Computed values

crystal	space group	case	method	remark	zero-field splitting D (spin-spin part only) [MHz]	size of the zero-field splitting E (spin-spin part only) [MHz]
rock-salt MgO	-	Li_{Mg}–N_{O}, charge 0, spin 1, about C2v symmetry	HSE06	such values missed their lab check; not corrected for spin contamination; values under 150 MHz may be the supercell's	40127	139
3C-SiC	F-43m	Mg_{Si} defect, 3C polytype, charge 0, spin 1, about C3v symmetry	PBEsol on HSE06 geometries	such values missed their lab check; not corrected for spin contamination	1291	0.00